Calculations on thermal ALD of TiN on N/Ti-terminated TiN(100) from Ti(N(CH3)2)2Cl2, then H2, then NH3 (doses: 10 Pa for 2 s then 100 Pa for 10 s then 100 Pa for 10 s, with 5 s purges) with a mean-field microkinetic model on r2SCAN+rVV10//rev-vdW-DF2 (worse than guessing on published processes) (remark: this model missed its lab check; the model lacks some of a nitride's states, so a lack of growth may be false; growth from the precursor alone may be false; the model has no sink for the precursor's carbon, so any that stays limits growth; no growth of TiN; that may be false, as this functional puts deposition too far uphill) yield a net N growth per cycle (400 °C) of 0.13 atoms/nm² and a net Ti growth per cycle (400 °C) of 0.13 atoms/nm².